A freestanding [101̄0]-oriented nanowire, 0.46 nm in diameter, of TaN (P6̄m2) (8 atoms/cell, cell formula Ta₄N₄, 300 K, I ∥ wire axis) was studied in RPBE on rescaled r2SCAN geometries (remark: not checked against measurements; partly reconstructed from the ideal cut; gapped, so only thermal carriers conduct and the value is very unsure), where its Sharvin conductance equals 0.000 G₀, its area-specific ballistic conductance G_bal/A equals 0.000 ×10¹⁵ S/m², its area-normalized ballistic conductance relative to bulk equals 0.0005 and its fraction of bulk conductivity at the same constant scattering time equals 0.0001.
the gas-phase reaction Zr(N(CH3)2)4 + cyclo[CH2SiH2CH2SiH2] → Zr(CH2SiH2CH2SiH2N(CH3)2)(N(CH3)2)3 (second reactant: a molecular model of a carbosilane ring of two Si; surface modeled: a low-k organosilicate) was studied in transition-state theory with Eckart tunneling on r2SCAN-D4//ωB97X-D3(BJ) (remark: not checked against measurements; another of the model's groups binds in the highest saddle, which may lie too low), where its log10 k_HPL at 100 °C (k in cm³/molecule/s) equals -22.6, its log10 k_HPL at 200 °C (k in cm³/molecule/s) equals -21.4, its log10 k_HPL at 300 °C (k in cm³/molecule/s) equals -20.5 and its log10 k_HPL at 400 °C (k in cm³/molecule/s) equals -19.9.
the gas-phase ion-pair formation e⁻ + RuOBr → RuO⁺ + Br⁻ + e⁻ was studied in r2SCAN-D4//ωB97X-D3(BJ) (remark: not checked against measurements; a ground state's spin is unsure), where its thermodynamic energy threshold E_thr at 0 K equals 9.03 eV.
Within ωB97X-D3(BJ), the reactant complex of the gas-phase oxidative addition Ru(C2H5)Cp(CO) + SiH2Cl2 → Ru(SiH2Cl)(C2H5)CpCl(CO) (singlet) is found to have a ΔS(298 K, 1 bar) relative to separated reactants of -180.6 J/(mol K), a r_Ru–H (extra reactant–reactant bond) of 1.60 angstrom, a Mayer bond index of the additional Ru–H bond joining the two reactants of 0.61 and a Hirshfeld charge of the first reactant fragment of 0.22 e.
Within r2SCAN on r2SCAN+rVV10 geometries, a surface Ni atom (bonded to 6 Al and 4 Ni, and to P of the adsorbate; level with the adsorbate-free surface's top heavy atom) beside intact adsorbed PH3 on bare NiAl(110) surface (adsorbed at a surface density of 1.08 × 10¹⁴ per cm²) is found to have a ground-state q_Bader(Ni) of -1.36 e and a final-state partial charge on Ni from Bader analysis, including the charge of the core hole of -0.61 e.
A gain peak (mostly the wag of CH2 bonded to two C) in the infrared difference spectrum (after less before, reacting groups only, field normal to the surface, 20 cm-1 line width) of the step Si-H* + Si(nPr)(OMe)3 → Si-Si(nPr)(OMe)2* + MeOH on (2×1)-reconstructed Si(100) surface with each dimer atom capped by a single H (cell area 1.2 nm²) was studied in r2SCAN+rVV10 (remark: not checked against measurements; this method's intensities are noisy on Si and Ge, and weak ones by twofold or more; the product may have lower forms), where its increase in infrared intensity per cell (equivalent single line of the same height) equals 2.3 km/mol.
Within ωB97M-V//ωB97X-D3(BJ), the gas-phase dissociative electron attachment e⁻ + SiMe(OEt) → Si(OEt)⁻ + CH3 (remark: not checked against measurements) is found to have a thermodynamic energy threshold E_thr at 0 K of 2.87 eV.
An O atom (bonded to 3 In and 1 Zn; 2.11 Å from the defect) at interstitial H (charge +1; as a hydroxyl; nearest metals In at 2.5 Å, In at 2.7 Å, In at 2.7 Å, In at 2.7 Å and Zn at 2.7 Å) in amorphous phase of In-Ga-Zn-O with 2:2:1 cation stoichiometry was studied in r²SCAN (remark: such values missed their lab check; a learned potential made the glass; includes a lasting rearrangement of the glass), where its nuclear quadrupole coupling constant C_Q of ¹⁷O equals -1.57 MHz and its EFG asymmetry parameter η equals 0.56.
Within B3LYP-D4/C-PCM with 12 explicit outer waters, aqueous-phase [Ni(C₂O₄)(H₂O)₄] (octahedral, triplet, ligand bound by 2 carboxyl O; ligand, in any protonation state: oxalate) is found to have a mean length of the Ni–O bonds to the ligand's carboxyl donors of 2.048 angstrom, a ⟨r(Ni–OH2)⟩ of 2.108 angstrom, a number of hydrogen bonds donated to outer-sphere water molecules of 7 and a count of accepted hydrogen bonds from outer-sphere water of 8.
gaseous SnH2(NHMe2)⁺ (doublet, cation of: (dimethylamine)dihydridotin) was studied in ωB97X-D3(BJ), where its Hirshfeld atomic charge of Sn equals 0.56 e, its Hirshfeld charge q per single-atom H ligand on the central Sn equals -0.04 e, its Hirshfeld charge on the dimethylamine ligand equals 0.51 e, its Hirshfeld ρs(Sn) equals 0.76, its unpaired spin population on each terminal H of the central Sn from Hirshfeld analysis equals 0.09 and its Hirshfeld spin population on the dimethylamine ligand equals 0.07.
the transition-state structure for O diffusing into the Ir(111) slab (O areal density 1.7 × 10¹⁴ cm⁻², lowest-energy subsurface site no deeper than 2.15 Å ↔ lowest-energy site at 2.15–4.3 Å depth) was studied in rev-vdW-DF2 (remark: magnetic, but relaxed without spin; the saddle leads to a state with a displaced host atom), where its height h of O above the top atoms of the bare surface equals -1.64 angstrom, its closest oxygen–iridium contact distance equals 1.96 angstrom and its Bader charge on O equals -0.80 e.
Within ωB97M-V//ωB97X-D3(BJ), gaseous Zr(tBu)Cl3 (name: (tert-butyl)trichlorozirconium) (remark: not checked against measurements) is found to have an IP_vert of 8.90 eV, an adiabatic IE of 8.13 eV, a vertical first electron affinity of 0.68 eV, an adiabatic electron affinity of 1.24 eV and a vertical detachment energy of the anion of 1.75 eV.
Within ωB97M-V//ωB97X-D3(BJ), the SnO⁻ + Cl dissociation channel of electron attachment to an isolated SnOCl molecule (remark: not checked against measurements) is found to have a thermodynamic energy threshold E_thr at 0 K of 1.36 eV.
Within HSE, ZrCuSi (Pnma) (relaxed using the r2SCAN functional, b the shortest axis and c the longest) is found to have a mean Fermi velocity vF of 4.82 ×10⁵ m/s.
Within r2SCAN+rVV10, the reaction B-O + H2 → B-H + H-O of one molecule with one B-O bond in borophosphosilicate glass with three B and two P to 14 Si (modelled as Si28B6P4O75) (at one 1.37 Å bond picked for a low transition state, with the attacked B bonded to 3 O, and the leaving O to 1 B and 1 Si at an angle of 129° to the bond) (remark: this method missed its lab check on reaction energies; the glass is a bond-switching model) is found to have a ΔGr (T = 25 °C, pi = 1 bar for every gas) of 1.01 eV, a ΔGr (T = 400 °C, pi = 1 bar for every gas) of 1.50 eV and a ΔGr (T = 900 °C, pi = 1 bar for every gas) of 2.17 eV.
A Cl atom (bonded to Ta; one of 5 alike) of intact adsorbed TaCl5 on dried amorphous SiO₂ surface with strained, exposed Si and a free OH density of 1.4 nm⁻² (adsorbed at a surface density of 0.69 × 10¹⁴ per cm²) was studied in r2SCAN ΔSCF on r2SCAN+rVV10 geometries (remark: not checked against measurements; one small patch, and a learned potential made the glass; the surface is metastable, as it has a lower form; at best metastable, as a reacted form is lower; a bond of the surface opens), where its Cl 2p3/2 XPS chemical shift with respect to the Cl atom of gas-phase TaCl₅ that is bound to Ta and lies 2.27 Å from its non-hydrogen neighbour equals -3.10 eV, its initial-state part of the Cl 2p3/2 shift (relative to Cl bonded to Ta in gaseous TaCl5, 2.27 Å from its heavy neighbour) equals -2.35 eV and its final-state (screening) part of the Cl 2p3/2 shift (relative to Cl bonded to Ta in gaseous TaCl5, 2.27 Å from its heavy neighbour) equals -0.75 eV.